Calculations on a Zn atom (bonded to 3 O at 1.88 to 1.93 Å) in low-density amorphous InGaZnO$_{4}$ (4.75 g/cm³) (defect-free, quenched sample 6) with r2SCAN with semicore states (remark: such values missed their lab check; a learned potential made the glass) yield a ⁶⁷Zn C_Q of 54.1 MHz.